Calculated properties

| Crystal | Case | Method | Remark | ZPE-uncorrected reaction energy (electronic energies only) [eV] | ΔG_rxn (200 °C, each gas at 1 bar) [eV] | ΔG_rxn (300 °C, each gas at 1 bar) [eV] | ΔG_rxn (400 °C, each gas at 1 bar) [eV] |
|---|---|---|---|---|---|---|---|
| the reaction Ni(iPr-dad)2(g) + AlI3(g) → NiAl(s) + 6 C2H2(g) + 4 HCN(g) + 13/2 H2(g) + 3 HI(g) | iPr-dad: 1,4-diisopropyl-1,4-diazabutadiene | rev-vdW-DF2 | this method missed its lab check, putting depositions too far uphill | 25.52 | 10.31 | 7.70 | 5.07 |
| reaction IrCp(CO)2(g) + 5/4 NH3(g) → Ir(s) + 3/4 CpH(g) + 5/4 HCN(g) + 2 CO(g) + 3/2 H2(g) | - | optB88-vdW//rev-vdW-DF2 | this method missed its lab check, putting depositions too far uphill | 3.49 | 0.81 | 0.36 | -0.10 |
| reaction MoF6(g) + B2H6(g) → Mo(s) + 2 BF3(g) + 3 H2(g) | - | optB88-vdW//rev-vdW-DF2 | this method missed its lab check, putting depositions too far uphill | -4.65 | -6.72 | -7.09 | -7.46 |
| the reaction Ru(CH2CHCHCH2)(CO)3(g) + 11/2 O2(g) → Ru(s) + 4 CO2(g) + 3 CO(g) + 3 H2O(g) | - | rev-vdW-DF2 | this method missed its lab check, putting depositions too far uphill | -20.74 | -22.99 | -23.45 | -23.91 |
| reaction Ti(N(CH3)2)4(g) + 4 SiH3Cl(g) → TiSi2(s) + 4 CH3NCH2(g) + 2 SiCl2(g) + 8 H2(g) | - | optB88-vdW//rev-vdW-DF2 | this method missed its lab check, putting depositions too far uphill | 7.69 | 1.20 | 0.04 | -1.12 |
| reaction Rh(acac)(cod)(g) + 53/4 O2(g) → Rh(s) + 13 CO2(g) + 7 H2(g) + 5/2 H2O(g) | acac: acetylacetonate, cod: 1,5-cyclooctadiene | RPBE//rev-vdW-DF2 | this method missed its lab check, putting depositions too far uphill | -51.98 | -57.86 | -58.87 | -59.91 |
| reaction TiI4(g) + 3/5 [AlI3]2(g) + 7/2 H2(g) → TiAl(s) + 1/5 AlI3(g) + 7 HI(g) | - | RPBE//rev-vdW-DF2 | this method missed its lab check, putting depositions too far uphill | 6.63 | 4.91 | 4.59 | 4.29 |
| reaction MoO2Cl2(g) + 5/2 Si2H6(g) → MoSi2(s) + SiCl2(g) + 2 SiO(g) + 15/2 H2(g) | - | optB88-vdW//rev-vdW-DF2 | this method missed its lab check, putting depositions too far uphill | 1.34 | -2.81 | -3.59 | -4.38 |
| reaction 2 Co(iPr-dad)2(g) + 9 Al(CH3)3(g) + 49/6 H2(g) → Co2Al9(s) + 76/9 CH3CHCH2(g) + 8 HCN(g) + 77/3 CH4(g) | iPr-dad: 1,4-diisopropyl-1,4-diazabutadiene | optB88-vdW//rev-vdW-DF2 | this method missed its lab check, putting depositions too far uphill | -3.09 | -17.48 | -20.46 | -23.36 |
| the reaction 1/4 [CuCl]4(g) + 1/2 N2H4(g) → Cu(s) + 1/2 NHNH(g) + HCl(g) | - | rev-vdW-DF2 | this method missed its lab check, putting depositions too far uphill | 0.54 | -0.02 | -0.10 | -0.19 |
| reaction of gaseous W(C₆H₆)₂ with 4 SiH₃Cl(g) to give solid WSi₂, 2 SiCl₂(g), 6 C₂H₂(g) and 6 H₂(g) | - | rev-vdW-DF2 | this method missed its lab check, putting depositions too far uphill | 13.05 | 5.87 | 4.55 | 3.20 |
| reaction 3 Ir(CH2CHCH2)3(g) + 5/3 Si3H8(g) → Ir3Si5(s) + 9 CH3CHCH2(g) + 13/6 H2(g) | - | r2SCAN+rVV10//rev-vdW-DF2 | this method missed its lab check, putting depositions too far uphill | -13.43 | -17.81 | -18.80 | -19.76 |
| reaction TaCl5(g) + 4/3 (CH3)2NNH2(g) → TaN(s) + CH3NCH2(g) + 2/3 HCN(g) + 5 HCl(g) | - | optB88-vdW//rev-vdW-DF2 | this method missed its lab check, putting depositions too far uphill | 3.03 | -0.43 | -1.02 | -1.61 |
| the reaction 2 NiCp2(g) + 3 SiH2Cl2(g) → Ni2Si(s) + 4 CpH(g) + 2 SiCl2(g) + 2 HCl(g) | - | rev-vdW-DF2 | this method missed its lab check, putting depositions too far uphill | 0.72 | -1.32 | -1.76 | -2.19 |
| reaction 5 Rh(acac)3(g) + 3 SiHCl3(g) + 21/2 H2(g) → Rh5Si3(s) + 15 CH3CCH(g) + 15 CH2CO(g) + 9 HCl(g) + 15 H2O(g) | acac: acetylacetonate | optB88-vdW//rev-vdW-DF2 | this method missed its lab check, putting depositions too far uphill | 49.23 | 16.67 | 10.39 | 4.19 |
| reaction NbH3Cp2(g) + 8 SiH3Cl(g) → NbSi2(s) + 2 cyclo[CH(SiH3)CHCHCHCH](g) + 4 SiCl2(g) + 21/2 H2(g) | - | optB88-vdW//rev-vdW-DF2 | this method missed its lab check, putting depositions too far uphill | 4.83 | -0.14 | -1.06 | -2.00 |